Calculated properties

crystal  symmetry  system  method  remark  result
HgSb2  P-3m1  interstitial P  r2SCAN+rVV10  sensitive to the k-mesh, with the framework broken  binding energy of a single interstitial P atom -1.31 eV
Zn3WN4  Pmn21  -  PBEsol-1/2  -  PBEsol-1/2 lowest direct band gap minus fundamental band gap 0.16 eV
Zr4PdGa  P4/mcc  (101) surface  r2SCAN meta-GGA  -  E_surf 1.78 J/m2
orthorhombic La2CoO4  Cmce  -  r2SCAN meta-GGA  -  bulk modulus 137 GPa